Computed values

formula	space group	case	method	result
A-type yttrium oxide	P-3m1	biaxially strained by +2.4% in the (0001) plane	DFT (r2SCAN)	energy relative to the unstrained cell 13.58 meV/atom; mean in-plane stress, positive in tension 6.471 GPa
monoclinic Sr6S5Se	C2/m	biaxially strained by +1.5% in the (001) plane	DFT (r2SCAN)	energy relative to the unstrained cell 3.628 meV/atom; mean in-plane stress, positive in tension 1.354 GPa
NiAs-type barium oxide	-	biaxially strained by -2% in the (11-20) plane	DFT (r2SCAN)	energy relative to the unstrained cell 6.795 meV/atom; mean in-plane stress, positive in tension -2.635 GPa
Sr2CdSb2	Cmc21	-0.5% uniaxial strain along [001]	PET-MAD-S 1.6 (machine-learned potential)	energy relative to the unstrained cell 0.071 meV/atom; uniaxial stress, positive in tension -0.132 GPa
tetragonal Bi2O2Se (bismuth oxyselenide)	I4/mmm	biaxially strained by +3% in the (110) plane	PET-MAD-S 1.6 (machine-learned potential)	energy relative to the unstrained cell 15.48 meV/atom; mean in-plane stress, positive in tension 4.206 GPa
Ba2Sn3O8	C2/m	-1.5% biaxial strain in the (001) plane	DFT (PBEsol)	energy relative to the unstrained cell 2.915 meV/atom; mean in-plane stress, positive in tension -1.950 GPa
tetragonal InGa2N3	I-4m2	+3% strain applied along the [001] axis	MACE-MPA-0 (machine-learned potential)	energy relative to the unstrained cell 4.683 meV/atom; uniaxial stress, positive in tension 4.003 GPa
trigonal ZrSiC2	P3m1	biaxially strained by -2.4% in the (0001) plane	PET-OMAD-S (machine-learned potential)	energy relative to the unstrained cell 12.67 meV/atom; mean in-plane stress, positive in tension -6.536 GPa
CdCN2	R-3m	+1.5% biaxial strain in the (11-20) plane	DFT (PBEsol)	energy relative to the unstrained cell 3.308 meV/atom; mean in-plane stress, positive in tension 2.785 GPa
vacancy-ordered layered perovskite cesium bismuth bromide	-	biaxially strained by -3% in the (0001) plane	PET-OMat-S (machine-learned potential)	energy relative to the unstrained cell 4.113 meV/atom; mean in-plane stress, positive in tension -0.561 GPa
monoclinic ordered Ge0.625Si0.375	Cm	biaxially strained by +2% in the (010) plane	DFT (PBEsol)	energy relative to the unstrained cell 9.363 meV/atom; mean in-plane stress, positive in tension 3.375 GPa
tetragonal Al2SiS	I-42d	-1% strain applied along the [100] axis	DFT (PBEsol)	energy relative to the unstrained cell 0.382 meV/atom; uniaxial stress, positive in tension -0.525 GPa